crystal	space group	case	method	remark	result
theta-Al$_2$O$_3$	-	Ga$_{Al}$-Si$_{Al}$ associate	PBE0	-	binding energy (positive if they attract) (Ga_Al(0) + Si_Al(+1) → Ga_Al–Si_Al(+1)) 0.03 eV; binding energy (positive if they attract) (Ga_Al(0) + Si_Al(-1) → Ga_Al–Si_Al(-1)) 0.83 eV
AlSrF$_5$	No. 14	point defect Sr$_{i}$	r2SCAN with HSE06 band edges	further charges may be stable	unpaired electrons (charge +2) 0.00; unpaired electrons (charge +1) 1; unpaired electrons (charge 0) 2
Ag2CdSiTe2Se2	C2	(100) surface, ending in half a plane of Ag over Te	r2SCAN+rVV10	-	outer atoms move out from slab middle (Ag) -1.28 Å
AuBaSF	No. 67	point defect H$_{i}$	r2SCAN with HSE06 band edges	-	transition level above valence band (+1/0) 1.36 eV; transition level below conduction band (+1/0) 0.99 eV; transition level above valence band (0/-1) 1.40 eV; transition level below conduction band (0/-1) 0.96 eV
WN$_2$	No. 227	(111) face, a half-occupied layer of N termination above W, from the bulk band edges	r²SCAN	-	electron affinity 5.2 eV
Ga$_2$SrSe$_4$	No. 66	(011) face, 2 Se termination above Ga, from the bulk band edges	r2SCAN+rVV10	-	ionization energy 6.2 eV
ScInB$_2$O$_6$	No. 148	point defect Sn$_{In}$	r2SCAN with HSE06 band edges	-	transition level above valence band (+1/-1) 4.26 eV; transition level below conduction band (+1/-1) 1.71 eV
GdHBrCl	No. 164	-	r2SCAN+rVV10	-	nearest neighbours (Gd–H) 2.21 Å; nearest neighbours (Gd–Cl) 2.81 Å; nearest neighbours (H–Br) 2.93 Å
Nb$_x$Gd$_{1-x}$B$_2$ (x = 0.25)	No. 191	random mixed crystal	r²SCAN	-	mean nearest neighbour distances (Nb–B) 2.61 Å; mean nearest neighbour distances (Gd–B) 2.68 Å
alpha-quartz SiO$_2$	-	V$_{O}$-V$_{O}$ associate	r²SCAN	v_O–v_O(+4) may not be converged	binding energy (positive if they attract) (v_O(+2) + v_O(+2) → v_O–v_O(+4)) 0.56 eV
SnPO$_3$F	No. 14	point defect Sn$_{i}$	r2SCAN+rVV10 with HSE06 band edges	-	transition level above valence band (-1/-2) 3.53 eV; transition level below conduction band (-1/-2) 0.92 eV
La$_6$SiP$_4$	No. 63	(010) face, 2 La termination above La	r2SCAN+rVV10	-	work function 3.1 eV
Bi$_2$Ni$_2$ZrMg	No. 122	(001) face, a half-occupied layer of Ni termination above MgZrBi$_2$, from the bulk band edges	r²SCAN	-	electron affinity 3.4 eV
VO3	C2/m	(100) surface, ending in O over O, from the bulk band edges	r2SCAN+rVV10	-	ionization energy 7.0 eV
Ir$_3$Ba$_4$O$_{10}$	No. 14	neutral point defect V$_{Ba}$, site 4e at 0.08 0.14 0.54, Ba-rich	r²SCAN	-	unrelaxed formation energy 7.02 eV; change of net moment 1.9 μB
anti-ThCr2Si2-type BiGd$_2$O$_2$	-	(101) face, Gd termination above O	r²SCAN	-	outer atoms move out from slab middle (Gd) -0.22 Å